Computed values

[PBE] SnGeCO [R3m] (remark: doubtful: the gap is so narrow that the bands may be inverted): harmonic average of the effective mass of holes over crystal directions = 0.581 m_0
[r2SCAN] BiSbSeTe₂, atomically thin sheet, uniaxially strained in-plane by +1.5%, normal to a shortest lattice vector (remark: doubtful): harmonic average of the effective mass of holes over crystal directions = 0.481 m_0